an N vacancy with added H and F near the interface of Si3N4 on the polar faces of GaN, 1.2 Å into the amorphous Si3N4 from interface 1, the Ga face, (0001), of GaN against Si3N4 by HISS (remark: one site in one model; not checked against measurements) → binding energy (positive if bound) relative to a free H atom and a free F atom (Fermi level at the CBM of GaN) 6.70 eV
Ga-Zn-O in the amorphous phase (Ga:Zn at. ratio 2:1), O atom (bonded to 2 Ga and 1 Zn; 3.57 Å from the defect) at interstitial H (charge +1; as a hydroxyl; nearest metals Zn at 2.4 Å, Zn at 2.5 Å, Ga at 2.6 Å, Zn at 2.7 Å and Ga at 3.0 Å) by r²SCAN (remark: such values missed their lab check; a learned potential made the glass; includes a lasting rearrangement of the glass; the sign means little, as η is near 1) → C_Q(¹⁷O) -5.22 MHz, electric field gradient asymmetry parameter 0.92